DFT results

Task: estimate the PBEsol+D3 result for CsCdI2Br (space group Pmmm) (+2.4% uniaxial strain along [010]).
Answer: volume 37.3 Å^3/atom

Task: estimate the PET-OMAD-S (machine-learned potential) result for tetragonal YGaAl2N4 (space group P-42m, no. 111) (under uniaxial strain of -0.5% in the [001] direction).
Answer: volume 12.4 Å^3/atom

Q: What does DFT (LDA) give for Mg5S3SeTe (space group Imm2)?
A: The theoretical band gap is 1.50 eV.

Task: estimate the r²SCAN+rVV10 result for ZrTiMo2Si8 (space group Pm).
Answer: N(E) within ~0.4 eV of EF 0.375 states/eV per atom

Q: What does GW (G0W0@PBE) give for InGa5P3As3 (space group P3m1) (at 4.5 GPa)?
A: The theoretical band gap is 1.60 eV.

Task: estimate the MACE-MPA-0 (machine-learned potential) result for hexagonal NbRuN2 (space group P-6, no. 174) (remark: without LO-TO splitting).
Answer: top zone-centre optical mode 519 cm-1

Q: What does WC give for trigonal SrAs2O6 (space group P-31m, no. 162)?
A: The theoretical minimum vertical band gap is 3.756 eV.

Q: What does DFT-PBEsol give for monoclinic Sn2Ge3Se5 (space group C2/m, no. 12) (-1% biaxial strain parallel to (001))?
A: The strain energy Es is 1.939 meV atom⁻¹ and the mean in-plane stress (negative in compression) is -1.262 GPa.